DFT results

* reaction SiCl3N(CH3)2* → SiCl2N(CH3)2* + Cl* on Ru/Si-terminated CsCl-type RuSi(110): optB88-vdW//rev-vdW-DF2 (remark: the same calculation in rev-vdW-DF2 missed its lab check) activation energy from the adsorbed reactant 0.89 eV, ETS relative to the gas-phase reactant 0.07 eV
* Fe-doped polar orthorhombic Hf0.5Zr0.5O2 (Pca2₁) with Fe on 12.5% of cation sites and charge-compensating vacancies on 3.12% of O sites, stress-free, one quasi-random Hf14Zr14Fe4O62 cell, single domain, axis 1 the long one and 3 along the polarization as counted from fluorite: PBEsol (remark: not checked against measurements) elastic modulus C44 68 GPa, elastic modulus C55 50 GPa, elastic modulus C66 83 GPa
* perovskite BaTiO3 (1 V_Ba + 2 H_i, 8-f.u. supercell), lowest arrangement found, stress-free, space group P1, pseudocubic axes a ≤ b ≤ c: PBEsol on r2SCAN+rVV10 geometries (remark: this method missed its lab check) electronic dielectric constant along a 5.89, ε^∞_bb 5.48, c-axis electronic dielectric constant 5.42
* bare Ru(0001) versus amorphous TiO2 with 4.1 OH per nm², initial uptake of tetrakis(dimethylamido)titanium with no inhibitor, precursor at 10 Pa: transition-state theory on rev-vdW-DF2//r2SCAN+rVV10 (no better than guessing on published processes) (remark: this method missed its lab check on sticking probabilities; first steps on ideal surfaces, not a film's selectivity; one patch of a glass that a learned potential made; this approach missed its lab check on selectivity; uptake on Ru(0001) may be too high; uptake on TiO2 may be too high) base-10 logarithm of the uptake rate on Ru(0001) relative to TiO2 at 150 °C 0.0, base-10 logarithm of the uptake rate on Ru(0001) relative to TiO2 at 250 °C 0.0, base-10 logarithm of the uptake rate on Ru(0001) relative to TiO2 at 350 °C 0.0
* amorphous SiO2 with 4.1 OH per nm², C atom (in a molecule with no bond to the surface; bonded to 2 H, N and C; one of 2 alike) of intact adsorbed trimethyl(pyrrolidino)silane, coverage 0.69 per nm²: HSE06 ΔSCF on r2SCAN+rVV10 geometries (remark: not checked against measurements; one small patch, and a learned potential made the glass; the surface is metastable, as it has a lower form; at best metastable, as a reacted form is lower) core-level C 1s binding-energy shift (relative to C bonded to 2 H, N and C in gaseous SiMe3(NC4H8)) 0.06 eV
* 4H-SiC(0001), with one OH on each top Si atom, ordered monolayer of the silanetriol C18H40O3Si (O-H* + R-Si(OH)3 → O-Si(OH)2R* + H2O, R = octadecyl): r2SCAN+rVV10 on rev-vdW-DF2 geometries (remark: this kind of calculation missed its lab check; on the hexagonally stacked one of this polytype's two terraces; the silanes aren't cross-linked; at one density or more, a proton has passed between the heads, so the equation gives their average form) grafting density giving the lowest per-molecule energy (of 3.49, 4.07 and 4.88) 4.07 molecules/nm²
* amorphous InGaZnO4 of low density (5.24 g/cm³), O atom (bonded to 1 In and 2 Ga at 1.85 to 2.08 Å), defect-free, quenched sample 3: HSE06 on r2SCAN geometries (remark: such values missed their lab check; a learned potential made the glass) NQCC C_Q for ¹⁷O 6.34 MHz
* electron-induced heterolysis CH2CHO → HCO⁺ + CH2⁻ in the gas phase, parent molecule: vinoxy radical: B2GP-PLYP-D3(BJ)//ωB97X-D3(BJ) (remark: not checked against measurements) thermodynamic threshold (T = 0 K) 11.76 eV